Task: estimate the SevenNet-0 (machine-learned potential) result for RhCo [Pmmn].
Answer: atomic volume 12.7 Å³ per atom

Q: What does PET-OMat-S+D3(BJ) (machine-learned potential) give for NbNaS₃ [R3m]?
A: The atomic volume is 22.8 Å³ per atom.

Task: estimate the rigid-ion Morse (force field) result for ordered Ge₀.₇₅Si₀.₂₅O₂ [P2/m].
Answer: atomic volume 9.1 Å³ per atom

Q: What does DFT (PBEsol) give for Ga4Sb3P [P-43m]?
A: The atomic volume is 26.2 Å³ per atom.